{"formula": "In3GaNAs3", "sg": "R3m", "xc": "DFT (PBE)", "electronic DOS in a window of about ±0.2 eV centered on the Fermi energy [states/eV per atom]": 0.139}
{"formula": "HfTaSiGe", "sg": "Pmmm", "xc": "PET-OMAD-S (machine-learned potential)", "remark": "without LO-TO splitting", "ω_max(Γ) [cm^-1]": 346}
{"formula": "cubic LaAlO3", "sg": "Pm-3m", "case": "+0.8% biaxial strain in the (001) plane", "xc": "CHGNet 0.3.0 (machine-learned potential)", "remark": "without LO-TO splitting", "ω_max(Γ) [cm^-1]": 645}
{"formula": "Y4OsCo6Sn6", "sg": "Im-3m", "xc": "DFT (PBE)", "maximum atom-resolved spin moment [μ_B]": 0.000}
{"formula": "YAlN2", "sg": "C2/m", "xc": "HSEsol", "theoretical E_gap [eV]": 2.87}
{"formula": "GeSb2S2Te2", "case": "2D sheet, both in-plane lattice constants changed by +0.8%", "xc": "HSE06@PBE", "remark": "doubtful", "EA [eV]": 5.32}
{"formula": "LaScP", "sg": "I4/mmm", "xc": "PET-OMAD-S (machine-learned potential)", "B0 [GPa]": 74}
{"formula": "L10 FePt", "case": "(001)-plane biaxial strain: +1%", "xc": "SCAN", "theoretical E_gap [eV]": 0.00}
{"formula": "KAgCl2", "sg": "P-3m1", "xc": "DFT-LDA", "orientationally averaged effective hole mass (harmonic average) [m₀]": 1.228}
{"formula": "HfMoCo2Si2", "sg": "Pmc2_1", "case": "(001)-plane biaxial strain: -0.75%", "xc": "DFT (PBE)", "longest Si bond length in the first coordination shell [Å]": 2.702, "relative change in the (001) interplanar spacing [%]": 0.626}
{"formula": "HfWO5", "sg": "Pmn2_1", "case": "-1.5% strain along the [100] axis, no transverse cell relaxation", "xc": "HSE06@PBE", "theoretical E_gap [eV]": 2.49}
{"formula": "KLaSn2O6", "sg": "Amm2", "case": "in the KLaTi2O6 lattice", "xc": "DFT (PBE)", "theoretical E_gap [eV]": 3.24}